Simulation summary

1. Ta (Im-3m), Sb on Ta's site at the 1/2⟨111⟩ 71° mixed dislocation, Burgers vector 1/2⟨111⟩, line along ⟨111⟩, glide plane (110), one defect per 8.5 Å of line: PBEsol shortest bond length of Sb at the dislocation core 2.67 Å, q_Löwdin(Sb) at the dislocation core 0.12 e, core-centre distance of the minimum-energy site 1.4 Å, ΔV/V (Voronoi) of its most favorable site in the clean core -4.4 %